At the level of a mean-field microkinetic model on RPBE//rev-vdW-DF2 (worse than guessing on published processes), Ni grown on Ni(111) by thermal ALD with Ni(CH2CHCH2)Cp as the precursor and O3 as the co-reactant (doses: 10 Pa for 2 s then 100 Pa for 10 s, with 5 s purges) (remark: this model missed its lab check; the growth of metal is probably false, as such processes give oxides; the model has no sink for the precursor's carbon, so any that stays limits growth; saturation is unsure, as dense layers rebuild the surface; no growth of Ni, with solid NiO favoured; that may be false, as this functional puts deposition too far uphill) shows a net Ni atom uptake per ALD cycle at 100 °C of 0.00 atoms/nm² and a net Ni atom uptake per ALD cycle at 200 °C of 0.00 atoms/nm².